Li5SbO5 (space group C2/m) by HSE06+BSE → binding energy of the first direct exciton 1.143 eV, refractive index n at 589 nm with electron-hole interaction 1.852
trigonal CHf$_2$N$_4$ (space group P$\bar{3}$m1) by HSE06+BSE → binding energy of the first direct exciton 0.350 eV, refractive index n at 589 nm with electron-hole interaction 2.552